Simulation summary

Formula & Space group & Theory & Remark & B/G ratio & vl [km s⁻¹] & Sound velocity vT (shear mode) [km s⁻¹] & Average speed of sound [km s⁻¹] & θD [K] & κph,min [W/(m K)] \\
\hline
PbCdO3 & Pnma & DFT-r2SCAN & - & 2.82 & 4.86 & 2.38 & 2.68 & 336 & 0.95 \\
Sr3Ca4Sn3N2 & Cmmm & DFT-r2SCAN & metallic, and in good metals electrons carry most of the heat & 1.29 & 4.66 & 2.88 & 3.17 & 318 & 0.66 \\
Dy5NiPb3 & P6_3/mcm & DFT-r2SCAN & metallic, and in good metals electrons carry most of the heat & 1.77 & 3.31 & 1.88 & 2.09 & 208 & 0.44 \\
Ti3MnCo2 & P4/mmm & DFT-r2SCAN & metallic, and in good metals electrons carry most of the heat & 1.97 & 6.53 & 3.59 & 4.01 & 505 & 1.4 \\
La3ScIn4 & P4/mmm & DFT-r2SCAN & metallic, and in good metals electrons carry most of the heat & 2.18 & 3.64 & 1.94 & 2.17 & 211 & 0.45 \\
Ag2ZnGeSe4 & I-4 & DFT-r2SCAN & - & 3.53 & 3.70 & 1.68 & 1.89 & 193 & 0.46 \\
Mg5InGa6 & Immm & DFT-r2SCAN & metallic, and in good metals electrons carry most of the heat & 2.63 & 4.13 & 2.07 & 2.32 & 259 & 0.65 \\
RhPt2Cu & Cmmm & DFT-r2SCAN & metallic, and in good metals electrons carry most of the heat & 2.35 & 4.87 & 2.54 & 2.84 & 350 & 0.95 \\
BiRhSe & P2_13 & DFT-r2SCAN & - & 1.78 & 4.38 & 2.48 & 2.76 & 296 & 0.68 \\
TaNiAs & Pnma & DFT-r2SCAN & metallic, and in good metals electrons carry most of the heat & 2.78 & 4.98 & 2.46 & 2.76 & 340 & 0.95 \\
Ag2Ga2Bi & I4/mmm & DFT-r2SCAN & metallic, and in good metals electrons carry most of the heat & 4.83 & 3.15 & 1.27 & 1.44 & 156 & 0.42 \\
La2YS3 & P-3m1 & DFT-r2SCAN & metallic, and in good metals electrons carry most of the heat & 2.05 & 5.22 & 2.84 & 3.17 & 327 & 0.73 \\
scheelite-type SrZnF4 & - & DFT-r2SCAN & - & 3.31 & 4.59 & 2.13 & 2.40 & 294 & 0.83 \\
Cu2V2O7 & C2/m & DFT-r2SCAN & - & 1.73 & 4.66 & 2.66 & 2.95 & 372 & 0.99 \\
ScTi5Ir6 & Immm & DFT-r2SCAN & metallic, and in good metals electrons carry most of the heat & 2.61 & 5.14 & 2.59 & 2.90 & 349 & 0.94 \\
PtSi & R-3m & DFT-r2SCAN & metallic, and in good metals electrons carry most of the heat & 5.17 & 4.35 & 1.71 & 1.93 & 228 & 0.68 \\
Ni2Rh2GeSi & P4mm & DFT-r2SCAN & metallic, and in good metals electrons carry most of the heat & 3.18 & 5.80 & 2.73 & 3.07 & 394 & 1.2 \\
Ni5Pt4Cu & C2/m & DFT-r2SCAN & metallic, and in good metals electrons carry most of the heat & 2.52 & 4.77 & 2.43 & 2.72 & 347 & 0.98 \\
ZrTi2Ni2Pd2As4 & Pm & DFT-r2SCAN & metallic, and in good metals electrons carry most of the heat & 2.25 & 5.43 & 2.87 & 3.21 & 378 & 0.97 \\
YCo4B4 & P4_2/nmc & DFT-r2SCAN & metallic, and in good metals electrons carry most of the heat & 2.00 & 7.44 & 4.07 & 4.54 & 636 & 1.9 \\
Ni3S & C2/m & DFT-r2SCAN & metallic, and in good metals electrons carry most of the heat & 3.00 & 5.45 & 2.62 & 2.94 & 386 & 1.2 \\
MgTiRhIn & P4mm & DFT-r2SCAN & metallic, and in good metals electrons carry most of the heat & 1.77 & 4.84 & 2.75 & 3.06 & 349 & 0.85 \\
YHf2Zn6 & P6/mmm & DFT-r2SCAN & metallic, and in good metals electrons carry most of the heat & 1.54 & 4.68 & 2.76 & 3.06 & 351 & 0.84 \\
Li7P3S11 & P-1 & DFT-r2SCAN & - & 2.33 & 4.53 & 2.37 & 2.65 & 289 & 0.69 \\